Calculated properties

otherwise H-covered Si(110), reaction PH3(g) → PH2* + H* (dissociative adsorption) at two bonded surface atoms (bare Si and bare Si), 1.25 nm² cell / transition-state theory on HSE06-D3(BJ)//r²SCAN+rVV10 with a CCSD(T) cluster correction (remark: r2SCAN+rVV10 missed its lab check on barriers) / log₁₀ of the first-order rate constant for reaction from the adsorbed state, in s⁻¹, at 800 °C 9.5 / log₁₀ of the first-order rate constant for reaction from the adsorbed state, in s⁻¹, at 1000 °C 10.0